Simulation summary

optB86b-vdW predicts that monolayer boron phosphide on a polar monolayer of CuInP2Se6 (2×2 on 1×1 cells, the polar layer strained to fit, as the polar layer's dipole switches from away from boron phosphide to toward it) (remark: not checked against measurements) has a shift of the electrostatic potential in the vacuum above relative to that in the vacuum below of 0.623 V, a change in the valence band offset (boron phosphide's edge minus the polar layer's) of -0.264 eV, a change in the conduction band offset (boron phosphide's edge minus the polar layer's) of -0.407 eV and a change in the mean electrostatic potential at boron phosphide's atoms relative to the polar layer's of 0.298 V.